compound & symmetry & case & method & remark & result \\
\hline
AlV2C & No. 194 & O at a vacancy trap on the Al sublattice, O with 2 Al and 2 V neighbors & r²SCAN & not checked against measurements & binding energy E_b between the vacancy and the O interstitial (zero-point vibrations omitted, positive if binding is favourable) 0.39 eV; vacancy trapping energy of interstitial oxygen with zero-point correction (positive when trapping is favorable) 0.40 eV \\
amorphous SiO2 bearing 4.1 OH groups per square nanometer & - & C atom (in C4H10AlO; bonded to 3 H and C; one of 2 alike) of the adsorbed product of the step O-H* + AlMe2(OiPr) → O-AlMe(OiPr)* + CH4, adsorbed at an areal density of 0.69/nm² & r²SCAN ΔSCF on r²SCAN+rVV10 geometries & its lab check passed, but had no case like this; one small patch, and a learned potential made the glass; the surface is metastable, as it has a lower form; the product may have lower forms & E_B(C 1s) (adsorbate-free surface E_vac = 0, calibrated to one experimental line) 290.10 eV \\
amorphous 10:1:1 indium-gallium-zinc oxide & - & O atom (bonded to 3 In at 2.05 to 2.19 Å), undefected host, quenched structure no. 6 & r²SCAN & such values missed their lab check; a learned potential made the glass & ¹⁷O quadrupolar coupling constant C_Q 3.41 MHz; quadrupole asymmetry parameter η 0.60 \\
V_Si near the SiO2/Si0.75Ge0.25(110) interface (Si0.75Ge0.25 pseudomorphic to Si) & - & 2.9 Å deep in Si0.75Ge0.25 from interface 1, site coordinated by 2 Ge and 2 Si & TASK & one site in one model; a metastable level in HSE06; includes a wider rearrangement of the stack; the carrier is trapped on other atoms nearby; its rebonding leaves an atom further out short of a bond; not converged with the cell's size; the same calculation in HSE06 missed its lab check & thermodynamic charge transition level ε(0/-1) referenced to the Si0.75Ge0.25 valence band maximum 0.66 eV \\
amorphous In-Ga-Zn oxide (In:Ga:Zn = 2:3:1) & - & O atom (bonded to 2 In and 1 Ga at 1.83 to 2.18 Å), defect-free, quenched sample 5 & HSE06 on r²SCAN geometries & such values missed their lab check; a learned potential made the glass & ¹⁷O quadrupolar coupling constant C_Q 4.35 MHz \\
solid Cu(C14H28N3OS)2 (C14H28N3OS has SMILES CC(C)N(C(=O)N=C([S-])N(C(C)C)C(C)C)C(C)C) & - & molecular crystal, space group P-1, 1 formula unit per primitive cell & rev-vdW-DF2 & this method missed its lab check on differences between like compounds; probably too high, as the crystal has no thermal expansion or disorder; a very soft mode may overstate the entropy and pressure & Δ_subS at 298 K and 1 bar 320 J/(mol K) \\
non-crystalline In-Zn oxide of metal composition In:Zn = 1:5 & - & O atom (bonded to 4 Zn; 3.53 Å from the defect) at an O vacancy (charge +2; the missing O was bonded to 4 Zn; nearest metals Zn at 1.9 Å, Zn at 2.0 Å, Zn at 2.1 Å, Zn at 2.9 Å and Zn at 3.3 Å) & HSE06 on r²SCAN geometries & such values missed their lab check; a learned potential made the glass & ¹⁷O quadrupolar coupling constant C_Q -2.65 MHz \\
InGaZnO4 quenched into the amorphous state at 3 K ps⁻¹ & - & O atom (bonded to 2 In, 1 Ga and 1 Zn; 2.70 Å from the defect) at an O vacancy with one H 2.4 Å away (charge -1; as H on metal; the missing O was bonded to 2 Ga and 1 Zn; the metals nearest to the vacant site are Zn at 1.4 Å, Ga at 1.4 Å, Ga at 2.0 Å, Zn at 3.4 Å and Zn at 3.7 Å) & HSE06 on r²SCAN geometries & such values missed their lab check; a learned potential made the glass; it may ionize in a larger cell; metals trap two of the electrons, and in HSE06 such forms are almost never as stable as charge +1 & ¹⁷O quadrupolar coupling constant C_Q 2.66 MHz \\
vacant oxygen site near the boundary between amorphous SiO2 and the (-201) face of β-phase Ga2O3 & - & 0.4 Å into the amorphous SiO2 from interface 1, total charge +2, reaction: H in the O vacancy + H on a nearby anion → the vacancy + H2 & HSE06 + transition-state theory with a kT/h prefactor & one path at one site in one model; an end point may not be fully relaxed; more than one step, with one saddle converged; the reactants have a lower arrangement; not checked against measurements & log10 of the ZPE-corrected forward rate constant in s⁻¹ at 125 °C 7.5; log10 of the ZPE-corrected forward rate constant in s⁻¹ at 400 °C 10.0 \\
beta-Ga2O3 & C2/m & S on O's site next to interstitial Ga, charge +3, on the Ga site with 4 O at 1.84 to 1.87 Å and the O site with 3 Ga at 1.84 to 1.94 Å & r²SCAN & such values missed their lab check & initial-state O 1s core-level shift ΔE_B with respect to the perfect crystal for the atom at 3.3 Å from the defect centre 1.20 eV; initial-state O 1s core-level shift ΔE_B with respect to the perfect crystal for the atom at 4.1 Å from the defect centre 2.04 eV; initial-state O 1s core-level binding-energy shift relative to the perfect crystal (single atom 4.4 Å from the defect center, lower value of the 2 inequivalent sites at that distance) 1.44 eV; initial-state chemical shift of the oxygen 1s binding energy, referenced to the perfect lattice, for the atom with the higher value of 2 distinct kinds lying 4.4 Å from the centre of the defect 2.03 eV; initial-state O 1s core-level shift ΔE_B with respect to the perfect crystal for the atom at 4.7 Å from the defect centre 1.43 eV \\
amorphous 2:1:3 indium-gallium-zinc oxide & - & O atom (bonded to 1 In, 1 Ga and 2 Zn at 1.88 to 2.23 Å), undefected host, quenched structure no. 4 & r²SCAN & such values missed their lab check; a learned potential made the glass & ¹⁷O quadrupolar coupling constant C_Q 2.71 MHz; quadrupole asymmetry parameter η 0.18 \\
a bilayer of GaSe-type GaInS2 (S-Ga-In-S from the bottom) on SnSe2 in AbC CbbC stacking & - & sites lettered from the bottom, anions in capitals, strained to a common lattice & LDA & not checked against measurements & energy relative to AbC AccA stacking 63.06 meV per unit cell; vertical distance between the nearest atomic planes of adjacent layers 3.666 angstrom; out-of-plane potential difference (top minus bottom, in vacuum) -240.0 mV \\
wurtzite GaN & No. 186 & Co-on-Ga substitution, +2 charge state, 1 × 10²⁰ defects per cm³, excluding scattering by free carriers, isotropic average & PBEsol (partly with r²SCAN force constants) + T-matrix and Boltzmann transport & the same calculation in r2SCAN missed its lab check on dopants that give free carriers; the defect's scattering is probably a little low; the change in the bonds probably reaches beyond the atoms calculated; from a small supercell, whose images affect the defect strongly & lattice thermal conductivity suppression (1 − κ_L/κ_L,0) at 300 K 33 %; additional thermal resistivity at 300 K 2.2 m K/kW \\
Zn and Hf co-doped wurtzite AlN (16.7% and 16.7% of cation sites, respectively) & - & (0001) film with ε_xx = ε_yy = 0% in the film plane, one Al32Zn8Hf8N48 SQS supercell, all dipoles reversed together via the layered hexagonal structure & GGA-PBEsol & not checked against measurements & barrier height for polarization switching 284.2 meV per formula unit; energy of the polarization-reversed state with respect to the starting state, for a fixed dopant arrangement -8.0 meV per formula unit; switched charge density along c divided by two (P_s) 119.6 μC/cm² \\
wurtzite AlN & No. 186 & O-on-N substitution complexed with a Hf-on-Al substitution, charge -1, spin 1/2, about Cs symmetry, nucleus: O with 3 Al at 1.78 to 1.94 Å and 1 Hf at 2.08 Å, part of the defect, 2.08 Å from the atom with the most spin & DD-PBE0 on HSE06 geometries & - & isotropic ¹⁷O hyperfine constant A_iso 3.76 MHz; electron–nuclear dipolar coupling constant T for ¹⁷O (A∥ = A_iso + 2T) -3.43 MHz; ¹⁷O C_Q 2.63 MHz; Voronoi atomic spin population ρ 0.021 electrons \\
surface reaction Zr(CH3)2* + H* ⟶ Zr(CH3)* + CH4* over a ZrSi2(021) slab with Si termination, in the c < a < b axis setting & - & - & optB88-vdW//rev-vdW-DF2 & the same calculation in rev-vdW-DF2 missed its lab check; the saddle is only one stage's, and another may be higher; DFT didn't follow the whole path & E_TS − E_IS, with the reactants adsorbed separately as the initial state 1.11 eV \\
rutile SnO2 & - & Ag-on-Sn substitution, total magnetization (μB): 1 for q = 0, 2 for q = -1 & r²SCAN + one-dimensional multiphonon theory with HSE06 coupling & from an extrapolated curve; other routes probably dominate; such values missed their lab check badly, and real capture can be far faster & hole capture cross section by direct multiphonon emission at 300 K for the defect in charge state -1 2e-18 cm² \\
non-crystalline In-Ga oxide of metal composition In:Ga = 1:2 & - & O atom (bonded to 2 In and 2 Ga; 2.77 Å from the defect) at interstitial H (charge -1; as H on metal; nearest metals Ga at 1.5 Å, Ga at 1.9 Å, Ga at 2.8 Å, In at 3.0 Å and Ga at 3.1 Å) & r²SCAN & such values missed their lab check; a learned potential made the glass; usually not the lowest form at this charge & ¹⁷O quadrupolar coupling constant C_Q 2.90 MHz; quadrupole asymmetry parameter η 0.87 \\
amorphous-phase In2O3 & - & O atom (bonded to 4 In; to 3 In without the defect; 2.40 Å from the defect) at an O vacancy (charge +2; the missing O was bonded to 3 In; nearest metals In at 2.0 Å, In at 2.1 Å, In at 2.2 Å, In at 3.4 Å and In at 3.6 Å) & LAK on r²SCAN geometries & such values missed their lab check; a learned potential made the glass & ¹⁷O quadrupolar coupling constant C_Q 4.16 MHz \\
BPSG oxide with atomic ratios B/Si = 3/14 and P/Si = 2/14 (simulation cell Si28B6P4O75) & - & reaction B-O + HBr → B-Br + H-O of one molecule with one B-O bond, encounter complex before reaction at one bond taken as typical, 1.38 Å long, attacked B 3-fold coordinated by O, leaving O attached to 1 B and 1 P at 142° from the bond & r²SCAN+rVV10 & the glass is a bond-switching model & Bader charge on the attacked B atom 2.43 e; Bader charge on the leaving O atom -1.59 e; QTAIM charge of the molecule's Br atom -0.14 e; atoms-in-molecules (AIM) net charge of the transferred hydrogen 0.17 e \\
OsAl & Pm-3m & Cu migration by the vacancy mechanism, on Os's site, paired with a vacancy of Os & RPBE on r²SCAN geometries & not checked against measurements & binding energy of the solute–vacancy pair (positive values mean binding) 0.24 eV \\
alpha-Al2O3 & - & Nb-on-Al substitution, charge +1, spin 1/2, about C1 symmetry, nucleus: Al with 6 O at 1.82 to 2.01 Å, 2.87 Å from the atom with the most spin & HSE & the isotropic part lacks core polarization & isotropic ²⁷Al HFCC 14.1 MHz; axial part b of the aluminum-27 hyperfine interaction (A∥ = A_iso + 2b) 0.74 MHz \\
freestanding (100)-oriented antipolar Pbca ZrO2 thin film with a thickness of 6 cation layers & - & planes indexed in a 10.1 Å × 5.3 Å × 5.1 Å cell, 3 O → 2 N exchanges at a coverage of 1 per 27 Å² cell on each face & HSE06 on r²SCAN+rVV10 geometries & not checked against measurements; the bare film is only metastable & energy of the substituted film plus released H2O minus that of the bare film plus consumed NH3, per 3 O replaced by 2 N 4.499 eV; ionisation potential shift relative to the clean slab (measured from the bulk valence band maximum, averaged over the two faces) -1.80 eV \\
SiCl2I(ads) → SiCl2(ads) + I(ads) on NiSi(010) (Ni/Si termination, b < a < c) & - & - & harmonic transition-state theory on r²SCAN+rVV10//rev-vdW-DF2 & the same calculation in rev-vdW-DF2 missed its lab check on barriers & log10(k_1/s⁻¹), forward step, T = 200 °C 11.3; log10(k_1/s⁻¹), forward step, T = 300 °C 11.5; log10(k_1/s⁻¹), forward step, T = 400 °C 11.7; log10 of the backward rate constant in site⁻¹ s⁻¹ at 300 °C and unit coverages 3.0 \\
Ti(N(CH3)2)Cl2 adsorbed on Si-terminated C49-TiSi2(021) (axes a < c < b) & - & - & rev-vdW-DF2 & - & shortest Ti–Si bond length between adsorbate and surface 2.49 angstrom; shortest N–Si bond length between adsorbate and surface 1.90 angstrom; adsorbate Ti–N bond length 2.12 angstrom; adsorbate C–N bond length 1.48 angstrom; adsorbate Ti–Cl bond length 2.22 angstrom \\
vacuum-separated ZrO2 (001) slab containing 6 cation planes and constructed from the non-centrosymmetric orthorhombic structure (space group Pca2_1) & - & c-axis polarization, 1×2 cell (53 Å²) containing 1 O vacancy and 1 Be in place of Zr, the dopants in the outermost cation plane on the P+ side, with 2 OH⁻ adsorbed on P+ and 2 H⁺ on P− & r²SCAN+rVV10 & not checked against measurements; includes a lasting rearrangement of the host & average bond-vector distortion on doping, cation layer 1 counted from the P⁺ face 0.88 angstrom; average bond-vector distortion on doping, cation layer 2 counted from the P⁺ face 0.13 angstrom; average bond-vector distortion on doping, cation layer 3 counted from the P⁺ face 0.05 angstrom; average bond-vector distortion on doping, cation layer 4 counted from the P⁺ face 0.02 angstrom; average bond-vector distortion on doping, cation layer 5 counted from the P⁺ face 0.01 angstrom; average bond-vector distortion on doping, cation layer 6 counted from the P⁺ face 0.01 angstrom \\
NSi2H6⁻ + ZrCl3 fragmentation channel in DEA to gaseous ZrCl3(NSi2H6) & - & - & CCSD(T)//ωB97X-D3(BJ) & not checked against measurements & thermodynamic energy threshold E_thr at 0 K 1.72 eV \\
(111) face of silicon in which each topmost atom carries one CH3 & - & surface Si atom (bonded to 3 Si, and to F of the adsorbate; 2.0 Å below the adsorbate-free surface's top heavy atom) beside reacted F2 (split into CH3F (with CH3 from the slab, with no bond to the surface) and F (on Si)), adsorbed at an areal density of 0.87/nm² & HSE06 ΔSCF on r²SCAN+rVV10 geometries & other products may be lower & E_B(Si 2p3/2) (adsorbate-free surface E_vac = 0, calibrated to one experimental line) 104.31 eV; Si 2p3/2 CLS relative to the substrate component 1.16 eV \\
Al(CH3)2 adsorbed on Al-terminated θ-CuAl2(001) precovered with 1.1 iPr-amd per nm² & - & 1.83 nm² cell, iPr-amd: N,N'-diisopropylacetamidinate & rev-vdW-DF2 & this method missed its lab check on clean surfaces; the clean surface's cell may differ in width & adsorption energy relative to that on the clean surface (positive = destabilized) -0.01 eV \\
C14 YOs2 & P63/mmc & (10-11) top surface, current in that plane and perpendicular to [-12-10], single crystal with fully diffuse surfaces & PBEsol + a Boltzmann size-effect model & not checked against measurements; its bulk resistivity comes from a calculation that missed its lab check; the phonons aren't converged; the lattice has imaginary phonons at 295 K in one or more functionals; the mean free path is too short for Boltzmann transport to be reliable & electrical resistivity as a 5 nm thin film at 295 K 65.0 μΩ cm; electrical resistivity as a 10 nm thin film at 295 K 60.2 μΩ cm; electrical resistivity as a 20 nm thin film at 295 K 58.0 μΩ cm \\
extra Ni atom in low-density amorphous SiO2 & - & in charge state +1, mean value across supercells & r²SCAN & the glass is a bond-switching model & Bader charge of nickel (Ni) at the saddle point of the diffusion hop 0.75 e; M_tot (migration transition state) 1 μ_B; shortest interatomic distance to Ni at the migration transition state 2.02 angstrom; E_strain of the glass (transition state of migration) 0.61 eV \\
pre-reaction complex of the gas-phase ligand exchange MoH(O)2Br + BH3 → MoH2(O)2 + BH2Br & - & in the singlet electronic state & ωB97X-D3(BJ) & - & B-Br bond distance (bond that forms during the reaction) 4.31 angstrom; MBO of the B–Br bond that forms in the reaction 0.00 \\